Y3MnAl3SiGe [P-6, No. 174], spins ferromagnetic by r2SCAN → density of states within about 0.4 eV of the Fermi level 0.428 states/eV per atom, spin polarisation near the Fermi level -24.70 %, largest spin moment on one atom 2.740 μB
Bi2InS4I [C2/m] by r2SCAN → volume 27.7 Å³/atom
C16H24B2P2 [P-1], at 0.5 GPa by r2SCAN+D3(BJ) → hole mass (harmonic mean over directions) 1.889 m_e
BeHgZn3S5 [Imm2] by PET-OMAD-S (machine-learned potential) → bulk modulus 76 GPa
C4HClN2S2 [P21/c], at 1 GPa by r2SCAN+D3(BJ) → calculated smallest direct gap 1.652 eV
AgPd4Sn intermetallic [F-43m, No. 216] by PBEsol → Poisson's ratio (Hill average) 0.392, longitudinal speed of sound in a polycrystal 4.215 km/s, transverse speed of sound in a polycrystal 1.776 km/s, elastic Debye temperature 233.7 K
vanadium tungsten molybdenum selenide (VWMoSe6) [P3m1, No. 156], on the lattice of NbWMoSe6 by HSE06 → net magnetic moment 0.11 μB/atom
Ge2Si2C [Imm2, No. 44], at 12 GPa by OFR2 → calculated band gap 0.00 eV
ordered Sr0.5Ca0.5Mg2Al2N4 [P1, No. 1], +1.5% biaxial strain in the (001) plane by HSE06 → longest distance from Sr to its first shell of neighbours 2.901 Å, strain normal to the (001) plane -0.849 %
thorium copper antimonide (ThCu2Sb2) [P-3m1, No. 164], +2.25% biaxial strain in the (0001) plane by OFR2 → volume 23.6 Å³/atom
cobalt gallium germanide (Co2GaGe) [Fm-3m, No. 225], +2.25% uniaxial strain along [111], other dimensions held by SCAN+rVV10 → density of states within about 0.2 eV of the Fermi level 0.327 states/eV per atom, mean Fermi velocity 6.005 10⁵ m/s, spin polarisation near the Fermi level 16.54 %, largest spin moment on one atom 0.834 μB
TiCr5Al2 intermetallic [P-4m2, No. 115], on the lattice of TiCr5Ga2 by OFR2 → density of states within about 0.2 eV of the Fermi level 0.741 states/eV per atom
Ru2CoAl3 intermetallic [Cmmm, No. 65] by SevenNet-0 (machine-learned potential) (remark: without LO-TO splitting) → highest zone-center phonon frequency 304 cm-1
CaCu2In intermetallic [R-3m, No. 166] by r2SCAN+D4 → calculated band gap 0.00 eV
ruthenium germanide (RuGe) [P6_3/mmc, No. 194], started as NiAs type by RPA@r2SCAN → formation energy -0.10 eV/atom
silver gold cadmium oxide (Ag3AuCd2O8) [P-1, No. 2], -1.2% biaxial strain in the (010) plane by PET-OMAD-S (machine-learned potential) → volume 12.2 Å³/atom
MgTi2O4 spinel [Fd-3m, No. 227], -1.2% biaxial strain in the (111) plane by PET-OMat-S (machine-learned potential) → volume 11.0 Å³/atom
tin tantalum molybdenum sulfide (SnTaMoS6) [P3m1, No. 156], at 3 GPa by MS-B86bl → density of states within about 0.2 eV of the Fermi level 0.319 states/eV per atom
Al2Ga3N3As2 [C2], +1.5% biaxial strain in the (001) plane by HSE06 → volume 14.9 Å³/atom
lead oxide (PbO2) [I4_1/amd, No. 141], +3% biaxial strain in the (100) plane, other dimensions held by HSEsol → energy relative to the unstrained cell 24.20 meV/atom, mean in-plane stress, positive in tension 7.791 GPa
Pd7In intermetallic [I4/mmm, No. 139] by GFN1-xTB (tight binding) → shear modulus (Hill average) 29.93 GPa, Young's modulus (Hill average) 83.62 GPa, elastic constant C11 158.9 GPa, elastic constant C12 128.7 GPa, elastic constant C13 121.2 GPa, elastic constant C33 157.5 GPa
ScHfCoZn intermetallic [P4mm, No. 99] by PBEsol → formation energy -0.35 eV/atom
AgLaPt2Al2 intermetallic [P-3m1, No. 164], on the lattice of MgLaPt2Al2 by LAK → calculated band gap 0.00 eV
Nb3TiSi2Sn2 [P-6m2] by M06-SX → calculated band gap 0.00 eV
strontium manganese phosphide (SrMnP) [P4/nmm, No. 129], at 4.5 GPa by PBEsol+SOC → net magnetic moment 0.52 μB/atom
NiAl2 intermetallic [Fm-3m, No. 225], on the lattice of NiSi2 by PBEsol → bulk modulus 202 GPa
LaIrSbO6 [P312, No. 149], -4.5% biaxial strain in the (0001) plane by r2SCAN → strain normal to the (0001) plane 5.871 %
Rb2K2AuBr2Cl [P2/m, No. 10], +3.6% biaxial strain in the (001) plane, other dimensions held by HSE06 → calculated band gap 3.73 eV
Fe3Co3Cu4 [P3m1] by r2SCAN → density of states within about 0.2 eV of the Fermi level 0.699 states/eV per atom, spin polarisation near the Fermi level -59.46 %, largest spin moment on one atom 2.848 μB
C4Cl6Ge2O4Ru [P21/c] by rVV10 (remark: doubtful) → hole mass (harmonic mean over directions) 4.144 m_e
TiRh2Al intermetallic [Fm-3m, No. 225] by MACE-MPA-0 (machine-learned potential) → shear modulus (Hill average) 45.59 GPa, Young's modulus (Hill average) 126.8 GPa, elastic constant C11 213.5 GPa, elastic constant C12 184.2 GPa, elastic constant C44 92.86 GPa, Poisson's ratio (Hill average) 0.391
C16H28CuN2O2 [C2/c, No. 15] by rVV10 → largest spin moment on one atom 0.538 μB